First-principles data

- SiO2/strained-Si0.75Ge0.25(001) (in-plane lattice constant of Si), Si atom (bonded to 1 O at 1.62 Å, 1 F at 2.02 Å, 1 Si at 2.27 Å and 1 Ge at 2.37 Å; bonded to the added F; 0.4 Å into the amorphous SiO2 from the interface) at an O vacancy with added F (charge +1; 1.8 Å into the amorphous SiO2 from the interface) in a stack: HSE06 ΔSCF (remark: atoms' shifts narrowly missed their lab check; one small model of the interface; the alloy is an ordered stand-in; the frozen core made Si's shifts 12% too large in test molecules; includes this model's interface dipole) ΔEB(Si 2p) with respect to the mean EB inside the Si0.75Ge0.25 without the defect 2.65 eV
- reaction Ru(chd)* + O* → Ru(cyclo[CH2CHCHCHCHCH])* + OH* on Ru(0001), chd: 1,3-cyclohexadiene: harmonic transition-state theory on r²SCAN+rVV10//rev-vdW-DF2 (remark: the same calculation in rev-vdW-DF2 missed its lab check on barriers) log10 of the forward rate constant in site⁻¹ s⁻¹ at 200 °C and unit coverages -0.6, log10 of the forward rate constant in site⁻¹ s⁻¹ at 300 °C and unit coverages 1.8, log10 of the forward rate constant in site⁻¹ s⁻¹ at 400 °C and unit coverages 3.5, lg(k_rev/s⁻¹) at 300 °C, site-normalised, unit coverages 3.6
- single layer of NbOI2-type NbOCl2, relaxed from a polar initial structure: DFT-PBEsol (remark: not checked against measurements) lattice constant along the metal-oxygen chain axis 3.868 Å, lattice constant along the halogen-bridged axis 6.650 Å, vertical distance between the topmost and bottommost atoms 3.86 Å, metal dimerization (long minus short metal-metal distance across the halogen bridges) 0.796 Å, in-plane 2D polarization 146 pC/m, effective charge from the dipole moment per metal atom divided by its polar displacement 10.1 e
- SiO2(101) (α-cristobalite, 4.9 single silanols/nm²), reaction O-ZrCl3* + H → O-ZrCl2* + HCl (ligand's removal by a hydrogen atom; following O-H* + ZrCl4 → O-ZrCl3* + HCl; the grafted Zr is bonded to one O and one OH of the surface), simulation box cross-sectional area: 1.63 nm2: rev-vdW-DF2//r²SCAN+rVV10 (remark: not checked against measurements) activation energy from the adsorbed state 0.07 eV, barrier height measured from the separated reactants 0.03 eV, back-reaction barrier from the surface-bound products 0.23 eV, overall Ea (max. rise from any state to a later state, incl. desorption) 0.55 eV
- pristine Cu(111), surface Cu atom (bonded to 9 Cu, and to B and Br of the adsorbate; 0.1 Å above the adsorbate-free surface's top heavy atom; one of 3 alike) beside intact adsorbed BBr3, 1.14 nm⁻² coverage: PBEsol ΔSCF on r²SCAN+rVV10 geometries (remark: its lab check passed, but had no case like this; at best metastable, as a reacted form is lower) Cu 2p3/2 core-level binding energy relative to EF (calibrated against one experimental peak) 932.90 eV, Cu 2p3/2 core-level shift with respect to the substrate line 0.09 eV
- AlN(10-10), with one NH2 on each top Al and one H on each top N, after replacing 2.2 NH2 per nm² by F, 0.93 nm² cell: r²SCAN+rVV10 (remark: from a provisional projection) ⟨ICOHP⟩ of intact Al–N back bonds, before modification, surface Al sites taking up 1 added F -5.41 eV, post-modification mean ICOHP of surviving back bonds to N at surface Al bonded to 1 added F -5.60 eV
- H atom elimination from IrHCl2 upon gas-phase electron capture to leave the IrCl2⁻ anion: CCSD(T)//ωB97X-D3(BJ) (remark: not checked against measurements) thermochemical threshold at 0 K -0.32 eV
- HfO2(-111) (monoclinic, clean surface), O atom (bonded to Mo, and to Hf of the surface) of intact adsorbed MoO2Cl2, 0.76 nm⁻² coverage: r²SCAN ΔSCF on r²SCAN+rVV10 geometries (remark: not checked against measurements) O 1s BE shift (reference: O attached to Mo in MoO2Cl2 vapor) -2.35 eV, initial-state part of BE(O 1s) − BE(1s of Mo-bonded O in MoO2Cl2 gas) -0.87 eV, final-state effect on the O 1s core-electron binding energy shift from O bonded to Mo in gaseous MoO2Cl2 -1.48 eV
- the (11-22) twin boundary in WC-type MoP: RPBE (remark: not checked against measurements) work of separation per unit area 2.75 J/m2
- In-Ga-Zn oxide (amorphous, 4:2:3 metal atomic ratio), Ga atom (bonded to 4 O; 2.86 Å from the defect) at interstitial H (charge -1; as H on metal; nearest metals In at 1.9 Å, In at 1.9 Å, Ga at 2.8 Å, Ga at 2.9 Å and In at 3.2 Å): LAK on r²SCAN geometries (remark: such values missed their lab check; a learned potential made the glass; usually not the lowest form at this charge) nuclear quadrupole coupling constant C_Q of ⁷¹Ga -16.4 MHz
- P replacing Ni at the Σ5 (210) symmetric tilt boundary about [001] in fluorite-structured NiSi2, solute concentration at the boundary of 1 atom/1.30 nm²: RPBE (remark: not checked against measurements; a lower, rearranged form isn't counted) solute binding energy at the most stable site relative to a substitutional site in bulk NiSi2, negative if bound -1.37 eV
- the gas-phase dissociative ionization e⁻ + SiBrI3 → SiBrI2⁺ + I + 2 e⁻: B2GP-PLYP-D3(BJ)//ωB97X-D3(BJ) (remark: not checked against measurements) thermochemical threshold at 0 K 10.13 eV
- Mn substituting for Si at the (110) twin boundary in MnP-type NiSi, most stable site, one solute atom per 0.68 nm²: DFT-r2SCAN minimum Mn-Si distance from the solute 2.45 Å, minimum Mn-Ni distance from the solute 2.46 Å, Bader charge on the Mn solute atom 0.73 e, Hirshfeld magnetic moment of the Mn solute 3.70 μ_B, V_Vor(Mn solute) 12.7 Å³
- an adlayer of PF3 on Rh(211), 1.07 nm² cell: r²SCAN+rVV10//rev-vdW-DF2 (remark: a forced packing, past saturation; the slab's lower magnetic state isn't used) average adsorption energy per adsorbate at a coverage of 7.5 nm⁻² (negative if bound) -1.61 eV
- amorphous In-Ga-Zn oxide (In:Ga:Zn = 2:2:1), O atom (bonded to 1 In and 2 Ga at 1.81 to 2.07 Å), defect-free, quenched sample 1: HSE06 on r²SCAN geometries (remark: such values missed their lab check; a learned potential made the glass) ¹⁷O C_Q 5.87 MHz
- gas-phase reaction HCl + SiH3OSiOSiH3 → SiHCl(OSiH3)2, second reactant: a molecular model of a twofold Si, which is a silylene; surface modeled: silica: ωB97X-D3(BJ) bond length r(H–Cl) (reactant 1, reacting bond) 1.28 Å, BO_Mayer(H–Cl) of the reacting bond in reactant 1 0.99